Calculated properties

With PET-OMat-S (machine-learned potential), we obtain for InBPSb in R3m, no. 160 ((0001) in-plane biaxial strain of +1.5%) a strain energy of 4.520 meV/atom and an average in-plane stress (σxx + σyy)/2 (tensile > 0) of 2.078 GPa.
With PBE+D3(BJ), we obtain for AlB3N4 in P-4m2 (-1.5% biaxial strain in the (100) plane) a strain energy of 8.599 meV/atom and an average in-plane stress (σxx + σyy)/2 (tensile > 0) of -13.29 GPa.